Computed values

Formula; Symmetry; lab value; Functional; Calculated energy gap including spin-orbit interaction [eV]
Mo₂Hf; #194; band gap 0 eV (hP24 (Ni2Mn type), a metal, no gap); DFT-r2SCAN; 0.00
Ir₂RuSc₃Ge₃; #38; -; DFT-r2SCAN; 0.00
Ru2TiSn; P4/mmm; -; DFT-HSE06; 0.00
Cu₆CmO₈Cl; #225; -; DFT-r2SCAN; 0.00